Calculated properties

harmonic transition-state theory on r2SCAN+rVV10//rev-vdW-DF2 gives *AlH2F → *AlH2 + *F over Ru(0001) (remark: the same calculation in rev-vdW-DF2 missed its lab check on barriers) a log10 of the forward rate constant in s⁻¹ at 200 °C of -8.5, a log10 of the forward rate constant in s⁻¹ at 300 °C of -4.7, a log10 of the forward rate constant in s⁻¹ at 400 °C of -2.1, a log10 of the backward rate constant in site⁻¹ s⁻¹ at 300 °C and unit coverages of 11.5 and a log10 of the reactive sticking coefficient at 300 °C of 0.0.

harmonic transition-state theory on optB88-vdW//rev-vdW-DF2 predicts that the reaction CH2CHCH(CH2)O* + O* → CH2CH(O)CHCH* + OH* on Mo(110) (remark: the same calculation in rev-vdW-DF2 missed its lab check on barriers) has a common logarithm of the rate constant of the forward reaction in s⁻¹ per site, at 200 °C and unit coverages of 0.6, a common logarithm of the rate constant of the forward reaction in s⁻¹ per site, at 300 °C and unit coverages of 2.8, a common logarithm of the rate constant of the forward reaction in s⁻¹ per site, at 400 °C and unit coverages of 4.4 and a log10 of the backward rate constant in site⁻¹ s⁻¹ at 300 °C and unit coverages of 7.2.